Calculated properties

PBEsol gives a sheet of Pb2STe (remark: doubtful: it relaxed to a cell whose proportions differ from the given one's by over 8%) a hole eff. mass (directional harmonic avg.) of 0.294 m_0.
PBEsol predicts that WNiAl (space group Cmmm) has a bulk elastic modulus of 218 GPa.
PBEsol predicts that Pt substituting for Pd in B19 TiPd (space group Pmma) (1 in 16) has a DOS near EF (about ±0.4 eV) of 1.161 states/eV per atom.
r2SCAN gives neutral hydrogen at an interstitial site (H_i) in tetragonal AlAu2BaGa (space group No. 119) (25-atom cell) a largest atomic shift in the host crystal of 0.351 Å.
optB88-vdW gives Ti5GaSi2 (space group I4/mcm) a DOS near EF (about ±0.4 eV) of 1.145 states/eV per atom.
PET-OMat-S (machine-learned potential) gives Cu substituting for Co (12-fold site) in Co21B6Sn2 (space group Fm-3m) (1 in 21) a ΔE_sub of 0.16 eV.
r2SCAN-L predicts that the neutral titanium self-interstitial (Ti_i) in hexagonal As3Ga3Ti10 (space group No. 189) (48-atom cell) has a DOS near EF (about ±0.4 eV) of 0.771 states/eV per atom.
WC gives orthorhombic Ge4MoNbSi8W4 (space group No. 38) (remark: doubtful: it includes the strain energy of another functional's geometry) a ΔEf of -0.30 eV per atom.
PBEsol predicts that tetragonal Al2MoO6 (space group No. 136) has an average volume per atom of 9.6 A^3/atom.
PBEsol gives a tungsten substitutional on magnesium (WMg) in orthorhombic GeMgN2 (1 in 8) (remark: doubtful: two programs disagree under PBEsol) a largest on-site spin moment of 0.732 Bohr magnetons.
vdW-DF-C09 predicts that the (100) surface of IrNi (space group I41/amd) (5.4 Å film) has a workfunction of 5.06 eV.
optB88-vdW predicts that a hafnium substitutional on niobium (HfNb) in cubic KNbO3 (space group No. 227) (1 in 8) (remark: doubtful: it includes the strain energy of another functional's geometry) has a ΔE_sub of 0.15 eV.